Computed values

Calculations on a neutral missing molybdenum atom (site 3 of 3) in titanium molybdenum nitride TiMoN2 [C2/m, no. 12] (32-atom simulation cell, with respect to the elemental phases) with GGA-PBEsol yield a formation energy of 2.5 eV. With LAK, we obtain for iodine incorporated on the sulfur sublattice (site 1 of 2) in Zn5S4Te [I-4m2, no. 119] (doped with 12.5% iodine) a calculated maximum bandgap in the neighbourhood of the Fermi energy of 0.817 eV and a calculated E_LUMO − E_HOMO of 0.000 eV. Calculations on a two-dimensional (2D) nanosheet of MoTe4Br [P-1, no. 2] (1 ML) with r2SCAN+rVV10 yield a heat of formation of -0.3 eV per atom. Calculations on the (010) surface of TiSiN2O [Cc] (8.7 Å film) with r²SCAN (remark: doubtful: it includes the strain energy of another functional's geometry) yield an E_surf of 1.7 J m-2. With WC, we obtain for the scandium gallium aluminum nitride Sc4Ga3AlN8 [Cm, no. 8] (remark: doubtful) an electron effective mass of 0.36 mₑ. With GGA-PBE, we obtain for AlSi5Ge6 [Cm, no. 8] (pair in the far arrangement) a shortest Al–Al distance of 4.642 Å. Calculations on the (010) face of Ru2PSb [Pmn21, no. 31] (film thickness 6.5 Å) with PET-OMAD-S (machine-learned potential) yield an E_surf of 1.4 J m-2. With GGA-PBEsol, we obtain for Cs2Pb2Br3Cl3 [Fmmm, no. 69] a volume per atom of 38 Å3/atom. Calculations on the (10-10) face of wurtzite zinc selenide [P63mc, no. 186] (film thickness 3.4 Å) with WC yield a valence band maximum below the vacuum level of 5.7 eV. Experimentally, ZnSe (F-43m) has an ionisation energy of 6.82 eV (vacuum-cleaved surface). With LDA, we obtain for the (11-20) face of BeGePAs [R3m, no. 160] (film thickness 3.8 Å) a calculated direct band gap of 1.366 eV. With GGA-PBEsol, we obtain for the (110) face of Co-Al compound CoAl6 [Immm, no. 71] (film thickness 11.3 Å) (remark: doubtful: it includes the strain energy of another functional's geometry) an E_surf of 1.1 J m-2. Calculations on the (001) face of lithium bismuth antimonide Li9Bi2Sb [Immm, no. 71] (film thickness 21.0 Å) with BLYP yield an E_vac − E_CBM of 2.9 eV. Calculations on the (11-20) face of SnGeSb2 [R3m, no. 160] (film thickness 9.7 Å) with LDA (remark: doubtful) yield a density of states within about 0.2 eV of the Fermi energy of 0.340 states/eV per atom. With GGA-PBEsol, we obtain for the (11-20) face of Co-Ni-Cu compound CoNiCu [P3m1, no. 156] (film thickness 6.2 Å) a vacuum work function of 4.6 eV. With GGA-PBE, we obtain for hafnium incorporated on the calcium sublattice (14-fold site) in calcium cadmium germanide Ca2CdGe [Fmmm, no. 69] (doped with 25% hafnium) (remark: doubtful: the average over energy may be far from the value at the Fermi level itself, and can even change the other way) a density of states within about 0.4 eV of the Fermi energy of 0.473 states/eV per atom. Calculations on neutral oxygen in an interstitial position in Ru-Co-Al compound RuCo5Al6 [P4/mmm, no. 123] (24-atom simulation cell, with respect to the elemental phases) with r2SCAN+rVV10 (remark: doubtful: it includes the strain energy of another functional's geometry) yield a formation energy of -0.7 eV. Calculations on the (110) surface of CaSeO3 [Pnma] (7.8 Å film) with GGA-PBE yield a mean nearest-neighbour (NN) spacing of 1.835 Å, a height difference between the highest and lowest nuclei in the film of 7.389 Å and a shortest interatomic distance of 1.691 Å. With GGA-PBE, we obtain for the (100) face of CuBiOTe [P4/nmm, no. 129] (film thickness 8.1 Å) a valence band maximum below the vacuum level of 3.9 eV. With GGA-PBEsol, we obtain for the (11-20) face of Mg5S4Te [R-3m, no. 166] (film thickness 3.8 Å) a calculated energy gap of 1.8 eV. Calculations on the (11-20) face of alumina [R-3, no. 148] (film thickness 9.6 Å) with GGA-PBE yield an E_vac − E_CBM of 3.6 eV. In the lab, Al2O3 (amorphous) shows an electron affinity of 3 eV. With GGA-PBEsol, we obtain for the (100) surface of CoCu4 [C2/m] (3.7 Å film) a vacuum work function of 4.8 eV. Calculations on a sheet of BiSbTeSe2 with r²SCAN (remark: doubtful: it includes the strain energy of another functional's geometry) yield a heat of formation of -0.3 eV per atom. Calculations on GaAlPSb [P3m1, no. 156] with PBEsol0 yield a calculated maximum bandgap in the neighbourhood of the Fermi energy of 1.019 eV and a calculated E_LUMO − E_HOMO of 1.019 eV. With GGA-PBE, we obtain for the (11-20) surface of CuPt-ordered InAlP2 [R3m] (10.1 Å film) an E_vac − E_CBM of 4.3 eV. With GGA-PBE, we obtain for the (010) face of niobium pentoxide [Pmmn, no. 59] (film thickness 19.3 Å) (remark: doubtful: it includes the strain energy of another functional's geometry) an E_surf of 0.5 J m-2. With GGA-PBE, we obtain for the (10-10) surface of Nb2CN [R-3m] (4.5 Å film) a vacuum work function of 4.2 eV. Calculations on a two-dimensional (2D) nanosheet of BiSb3Te4Se2 with GGA-PBE (remark: doubtful) yield a valence band maximum below the vacuum level of 5.1 eV. With PET-OMat-S (machine-learned potential), we obtain for Pd2GeSi [Pm, no. 6] a volume per atom of 16 Å3/atom. With LDA, we obtain for the (100) face of Cr-Fe compound Cr3Fe2 [C2/m, no. 12] (film thickness 11.4 Å) an E_surf of 3.6 J m-2. With PBE+D3(BJ), we obtain for hafnium incorporated on the zirconium sublattice in Zr2TiSnN4Cl4 [Fmm2, no. 42] (1 in every 6 substituted) a calculated maximum bandgap in the neighbourhood of the Fermi energy of 1.317 eV and a calculated E_LUMO − E_HOMO of 1.317 eV. With r²SCAN, we obtain for a two-dimensional (2D) nanosheet of HfSn3Se6S2 an E_vac − E_CBM of 5.8 eV. With GGA-PBEsol, we obtain for the (11-20) face of Pd-Au-Cu-Sn compound PdAuCuSn2 [P3m1, no. 156] (film thickness 8.9 Å) a density of states within about 0.2 eV of the Fermi energy of 0.463 states/eV per atom.